Calculated properties

| compound | case | theory | remark | IR intensity per cell with the field normal to the surface [km/mol] |
|---|---|---|---|---|
| amorphous SiO2 surface with 4.1 OH groups per nm² | band of the Si-O stretch of O bonded to Hf and Si (one mode per cell) at the reacting site before the step O-H* + (O)2Hf(NEtMe)2* → (O)3Hf(NEtMe)* + HNEtMe (earlier: Hf(NEtMe)4 binds at O-H and loses NEtMe as HNEtMe, then the grafted group loses NEtMe as HNEtMe to another O-H), 1.5 nm² supercell | rev-vdW-DF2 | not checked against measurements; one small patch, and a learned potential made the glass | 1.1 |
| β-Si3N4(0001) with 6.0 NH2 and 6.0 NH per nm² | band of the scissor of NH2 bonded to Si (2 modes per cell) at the reacting site after the step N-H* + RuCp2 → N-Ru(C5H5)* + CpH, 1.5 nm² cell | PBEsol | not checked against measurements; the product may have lower forms | 8.9 |
| bare ruthenium (0001) substrate | band of the antisymmetric Si-C stretch of CH3 bonded to Ru and Si (one mode per cell) at the reacting site after the step SiHMe3 → SiMe3* + H*, 1.0 nm² supercell | PBEsol | not checked against measurements; the product may have lower forms | 0.0 |
| hydroxylated (1-102) surface of α-Al2O3 at OH coverages of 4.1 nm⁻² (terminal) and 4.1 nm⁻² (bridging) | band of the bend of OH bonded to three Al (the lower in wavenumber of 2 such; 3 modes per cell) at the reacting site before the step O-H* + SiMe3(NMe2) → O-SiMe3* + HNMe2, 1.2 nm² supercell | r2SCAN+rVV10 | not checked against measurements | 29 |
| Si(100)-(2×1), with one NH2 and one H on each dimer, and every NH2 on the same side of the row | band of the antisymmetric N-H stretch of weakly hydrogen-bonded NH2 bonded to Si (one mode per cell) at the reacting site after the step N-H* + SiMe3(NMe2) → N-SiMe3* + HNMe2, 1.2 nm² cell | r2SCAN+rVV10 | not checked against measurements; the product may have lower forms | 5.6 |
| bare InAs(110) surface with no adsorbates | band of the antisymmetric N-C stretch of CH3 bonded to N (one mode per cell) at the reacting site after the step SiMe3(NMe2) → SiMe3* + NMe2*, 1.6 nm² supercell | r2SCAN+rVV10 | not checked against measurements; the product may have lower forms | 1.3 |
| clean Si0.25Ge0.75(001)-(2×1) surface | band of the Si-H stretch of SiH bonded to two Cl and Si (one mode per cell) at the reacting site after the step SiH2Cl2(g) → SiHCl2* + H* (at the two atoms of one dimer (bare Si and bare Si)), 2.5 nm² supercell | r2SCAN+rVV10 | not checked against measurements; the product may have lower forms | 0.9 |
| aminated m-HfO2(001) carrying 3.8 μ2-NH2 and 3.8 μ2-OH per nm² | band of the O-H stretch of hydrogen-bonded OH bonded to two Hf and Mo (one mode per cell) at the reacting site after the step N-H* + MoO2Cl2 → N-MoO2Cl* + HCl, 1.1 nm² supercell | r2SCAN+rVV10 | not checked against measurements; the product may have lower forms | 3.2 |
| 4H-SiC(0001), with one OH on each top Si atom | band of the O-H stretch of hydrogen-bonded OH bonded to Hf and Si (one mode per cell) at the reacting site after the step O-H* + HfCl4 → O-HfCl3* + HCl, 1.0 nm² cell | r2SCAN+rVV10 | not checked against measurements; an idealized termination; the product may have lower forms | 17 |
| bare tungsten (110) substrate | band of the in-plane vibration of H bonded to three W (mixed with the up-and-down vibration of H bonded to three W; the higher in wavenumber of 2 such; 2 modes per cell) at the reacting site after the step H2 → H* + H* (H2 dissociates at a bond to H), 1.1 nm² supercell | PBEsol | not checked against measurements; the product may have lower forms | 0.0 |
| bare molybdenum (110) substrate | band of the antisymmetric Mo-O stretch of O bonded to three Mo (the higher in wavenumber of 2 such; one mode per cell) at the reacting site after the step OMe* → O* + CH3* (earlier: OMe is adsorbed alone), 1.1 nm² supercell | r2SCAN+rVV10 | not checked against measurements; the product may have lower forms | 0.0 |
| (10-10) face of AlN whose topmost Al atoms each carry one OH and whose topmost N atoms each carry one H | band of the bend of NH bonded to three Al (mixed with the bend of OH bonded to Al and Mo; the 2nd highest in wavenumber of 3 such; 2 modes per cell) at the reacting site after the step O-H* + MoO2Cl2 → O-MoO2Cl* + HCl, 0.9 nm² supercell | r2SCAN+rVV10 | not checked against measurements; the product may have lower forms | 230 |
| Ir(111) surface with a (2×2) overlayer of O in fcc hollows at 0.25 ML coverage | band of the skeletal bend at C bonded to three C and Ru (mixed with the Ru-C stretch of CH bonded to two C and Ru; the 4th highest in wavenumber of 4 such; one mode per cell) at the reacting site after the step Ru(EtCp)2 → C14H17Ru* + H* (Ru(EtCp)2 dissociates at a C-H bond of an ethyl's CH3), 1.0 nm² supercell | r2SCAN+rVV10 | not checked against measurements; the product may have lower forms | 0.2 |
| bare rhodium (111) substrate | band of the umbrella of CH3 bonded to two Rh (mixed with the antisymmetric deformation of CH3 bonded to two Rh; one mode per cell) at the reacting site after the step AlMe3 → AlMe2* + Me*, 1.0 nm² supercell | rev-vdW-DF2 | not checked against measurements; the product may have lower forms | 1.0 |
| bare GaN(10-10) surface with no adsorbates | band of the antisymmetric C-H stretch of CH3 bonded to N (the highest in wavenumber of 3 such; 2 modes per cell) at the reacting site after the step Hf(NMe2)4 → Hf(NMe2)3* + NMe2*, 1.0 nm² supercell | PBEsol | not checked against measurements; the product may have lower forms | 0.3 |
| bare cobalt (0001) substrate | band of the symmetric Co-Cl stretch of Cl bonded to three Co (mixed with the motion of the slab's own bonds; one mode per cell) at the reacting site after the step HfCl4 → HfCl3* + Cl*, 0.8 nm² supercell | r2SCAN+rVV10 | not checked against measurements; the product may have lower forms | 1.0 |